formula & space group & system & functional & remark & result & observed \\
\hline
intermetallic RhAuCu4 & #216 & - & GGA-PBEsol & - & average DOS within approximately ±0.4 eV of the Fermi level 0.465 states/eV per atom & - \\
Pb4STe3 & #2 & - & r²SCAN & doubtful & hole effective mass mh* harmonically averaged over directions 0.141 m0 & - \\
stannite Cu2ZnGeSe4 & I-42m & Mn substituting for Ge, 1 in 4 & r²SCAN & - & lattice parameter along the a axis 5.583 Å; unit-cell parameter c 11.19 Å; average distance from the impurity site to the 4 nearest atoms 2.449 Å; relative variation of the volume per atom 0.117 % & - \\
anticotunnite magnesium silicide & - & Sn_Si center, 1 out of 16 & MS-PBEl & doubtful: it includes the strain energy of another functional's geometry & substitutional energy -0.1 eV & - \\
Zn2Hg2STe3 & Cm & - & GGA-PBEsol & - & V/N 29 Å3/atom & - \\
intermetallic WPt5(100) & #65 & film thickness 3.9 Å & HSE & - & WF 5.4 eV & - \\
Hf4N5 (hafnium nitride) & #87 & - & vdW-DF & - & average DOS within approximately ±0.4 eV of the Fermi level 0.188 states/eV per atom & - \\
LaCo2AsN(100) & #63 & film thickness 5.6 Å & r2SCAN+rVV10 & - & WF 3.8 eV & - \\
tetragonal dichromium boride(100) & - & film thickness 5.1 Å & r²SCAN & doubtful & surface energy 3.4 J/m^2 & - \\
wurtzite LiBr & P63mc & (10-10) surface, 3.6 Å film & GGA-PBEsol & - & calculated minimum direct band gap 5.364 eV & bulk LiBr (rock salt, Fm-3m): band gap 7.6 eV (mostly low-temperature values) \\
HfTi2CrC4 (hafnium titanium chromium carbide) & #12 & (010) surface, film thickness 4.6 Å & r²SCAN & - & surface energy 3.5 J/m^2 & - \\
intermetallic ScCu9Al2 & #12 & neutral Cu_Al center, 36-atom supercell, elemental reference states & PET-OMAD-S (machine-learned potential) & - & ΔEf 0.9 eV & - \\